We ran PBEsol on V5MoFe2 in I4/mmm, tetragonal and found that its density of states within about 0.4 eV of the Fermi level is 0.810 states/eV per atom, its shear modulus (Hill average) is 101.0 GPa, its Young's modulus (Hill average) is 265.7 GPa, its elastic constant C11 is 448.6 GPa, its elastic constant C12 is 131.5 GPa and its elastic constant C13 is 139.4 GPa.
When a neutral vacancy on the As sublattice (site 2 of 3) in La8As5S3 in R-3m, rhombohedral (32-atom cell) is calculated with PBEsol, the density of states within about 0.4 eV of the Fermi level is 0.476 states/eV per atom.
When Rh on the Cu site in L12-ordered Au3Cu (1 in 8) is calculated with vdW-DF3-opt1, the density of states within about 0.4 eV of the Fermi level is 0.351 states/eV per atom.
We ran rMS-RPBEl on a neutral Zn-on-Ga antisite defect in VZn2Ga in P4/mmm, tetragonal (32-atom cell) and found that its density of states within about 0.4 eV of the Fermi level is 0.336 states/eV per atom.
We ran r2SCAN on nickeline (NiAs) in P63/mmc and found that its density of states within about 0.4 eV of the Fermi level is 0.511 states/eV per atom.
We ran HSE06 on Ca2MgCoRh in C2/c, monoclinic and found that its density of states within about 0.4 eV of the Fermi level is 0.392 states/eV per atom, its spin polarisation near the Fermi level is -2.15 % and its largest spin moment on one atom is 2.019 μB.
We ran HSE06 on Pt13Ni3 in Amm2 and found that its density of states within about 0.4 eV of the Fermi level is 0.625 states/eV per atom, its spin polarisation near the Fermi level is -15.95 % and its largest spin moment on one atom is 1.478 μB.
We ran PBEsol on Sc4AuZnGa2 in R-3m, rhombohedral and found that its density of states within about 0.4 eV of the Fermi level is 0.720 states/eV per atom.
We ran PBEsol on Sn on the Al site (site 2 of 3) in Ga5Al3N7P in Cm, monoclinic (1 in 6) and found that its density of states within about 0.4 eV of the Fermi level is 0.067 states/eV per atom.
When Sr4SbTe3 in Pm-3m, cubic is calculated with WC, the density of states within about 0.4 eV of the Fermi level is 0.475 states/eV per atom.
When Rh on the Ir site in SrCa2LaIr in P2/m, monoclinic (1 in 6) is calculated with HSEsol, the density of states within about 0.4 eV of the Fermi level is 0.621 states/eV per atom.
We ran LDA on a neutral vacancy on the Ag sublattice (site 3 of 6) in Ag15In4Bi in P4/mmm, tetragonal (40-atom cell) and found that its density of states within about 0.4 eV of the Fermi level is 0.320 states/eV per atom.
When TaRhCu3Ni in R3m is calculated with r2SCAN+rVV10, the density of states within about 0.4 eV of the Fermi level is 0.575 states/eV per atom and the energy of mixing from TaRhNi4 and TaRhCu4 in the F-43m structure is 14.07 meV/atom.
When Nb2Ni3Si Laves phase is calculated with r2SCAN, the density of states within about 0.4 eV of the Fermi level is 1.218 states/eV per atom.
We ran rVV10 on Zr2Pt4S6AsSe5 in Cm, monoclinic (far pair) and found that its density of states within about 0.4 eV of the Fermi level is 0.239 states/eV per atom.
When a neutral Si-on-Ni antisite defect in Hf2NiSi3 in Fmmm, orthorhombic (36-atom cell) is calculated with r2SCAN, the density of states within about 0.4 eV of the Fermi level is 0.300 states/eV per atom.